Computed values

Q: What does DFT (LDA) give for Al2Cu5Ni (#166) (-2% biaxial strain in the (11-20) plane)?
A: The average DOS within approximately ±0.2 eV of the Fermi level is 0.306 states/eV per atom.

Task: estimate the LAK result for AlV2C MAX phase (-1.2% uniaxial strain along [11-20]).
Answer: average DOS within approximately ±0.2 eV of the Fermi level 0.516 states/eV per atom

Q: What does PBE+D3(BJ) give for VCrS4 (#10) (-1% biaxial strain in the (001) plane)?
A: The average DOS within approximately ±0.2 eV of the Fermi level is 0.542 states/eV per atom, the degree of spin polarisation around E_F is -6.46 %, the largest on-site spin moment is 1.850 μ_B, the E_strained − E_unstrained is 1.607 meV atom⁻¹ and the mean in-plane normal stress in the tension-positive convention is -1.584 GPa.

Task: estimate the RPBE result for rock-salt CdSe (remark: doubtful).
Answer: average DOS within approximately ±0.2 eV of the Fermi level 0.161 states/eV per atom

Task: estimate the SCAN result for TaMoS2Te2 (P-6m2) (+1.6% uniaxial strain along [0001], other dimensions held).
Answer: average DOS within approximately ±0.2 eV of the Fermi level 0.679 states/eV per atom

Task: estimate the DFT (LDA) result for Y2SbTe2S (#164).
Answer: average DOS within approximately ±0.2 eV of the Fermi level 0.561 states/eV per atom

Q: What does DFT (LDA) give for Cu2S (I41/amd)?
A: The average DOS within approximately ±0.2 eV of the Fermi level is 0.047 states/eV per atom.

Task: estimate the RPBE result for Re2Si (I4/mmm).
Answer: average DOS within approximately ±0.2 eV of the Fermi level 0.406 states/eV per atom and mean carrier speed at the Fermi energy 6.540 10⁵ m/s

Q: What does DFT-PBE give for hcp Cu (P63/mmc)?
A: The average DOS within approximately ±0.2 eV of the Fermi level is 0.322 states/eV per atom and the mean carrier speed at the Fermi energy is 10.07 10⁵ m/s.

Task: estimate the revTPSS result for Pt3Zn3Si2 (#47) (at 8 GPa) (remark: doubtful: the k-mesh, or the interpolation on it, may be too coarse).
Answer: average DOS within approximately ±0.2 eV of the Fermi level 0.268 states/eV per atom

Task: estimate the WC result for CoTi (#221).
Answer: average DOS within approximately ±0.2 eV of the Fermi level 1.099 states/eV per atom, mean carrier speed at the Fermi energy 3.287 10⁵ m/s, degree of spin polarisation around E_F 10.31 % and largest on-site spin moment 0.699 μ_B

Q: What does DFT-PBE give for Sr2CrReO6 (Fm-3m) (+1.2% biaxial strain in the (110) plane) (remark: doubtful)?
A: The average DOS within approximately ±0.2 eV of the Fermi level is 0.545 states/eV per atom.

Q: What does DFT-PBE give for a sheet of TaSnS2Se2 (-1.6% biaxial strain in its plane)?
A: The average DOS within approximately ±0.2 eV of the Fermi level is 0.424 states/eV per atom, the E_strained − E_unstrained is 3.347 meV atom⁻¹ and the average in-plane stress (tensile positive) is -1.054 N/m.

Task: estimate the DFT-PBEsol result for Mg2AsTe2 (#194) (at 3 GPa).
Answer: average DOS within approximately ±0.2 eV of the Fermi level 0.645 states/eV per atom

Q: What does DFT (LDA) give for NiPtMo2 (#47)?
A: The average DOS within approximately ±0.2 eV of the Fermi level is 0.799 states/eV per atom and the mean carrier speed at the Fermi energy is 3.648 10⁵ m/s.

Task: estimate the DFT-PBEsol result for SnIn3Cu4 (#25) (-1% uniaxial strain along [100]).
Answer: average DOS within approximately ±0.2 eV of the Fermi level 0.303 states/eV per atom, E_strained − E_unstrained 0.341 meV atom⁻¹ and longitudinal stress in uniaxial tension (+) or compression (−) -0.635 GPa